Calculated properties

crystal; case; theory; remark; energy change on moving the solute from the fifth atomic layer to a top-layer site that carries an adatom (negative if favourable) [eV]
clean GaAs(111)B-(2×2) surface; neutral Te atom on As's site, periodic surface cell, 1.66 nm²; RPBE//r2SCAN+rVV10; "r2SCAN+rVV10 missed its lab check; the dopant has lost some of that site's bonds"; -0.43